With r²SCAN with semicore states, we obtain for an O atom (bonded to 3 In and 1 Zn at 1.89 to 2.29 Å) in a-InGaZnO₄ (cooling rate 3 K/ps) (no defects, quench #7) (remark: such values missed their lab check; a learned potential made the glass) a nuclear quadrupole coupling constant C_Q of ¹⁷O of 1.20 MHz.